| compound | space group | case | theory | mean transverse strain [%] |
|---|---|---|---|---|
| ScV₂N₂Br | P6̄m2 | +4.5% uniaxial strain along [1-100] | DFT-PBEsol | -0.727 |
| LaFeSi | P4/nmm | -4.5% uniaxial strain along [001] | DFT-PBEsol | 0.741 |
| ThFe4Al8 | I4/mmm | +0.75% uniaxial strain along [110] | DFT-PBEsol | -0.168 |
| 1T-NiTe₂ | - | -1% uniaxial strain along [0001] | PBE+D3(BJ) | 0.264 |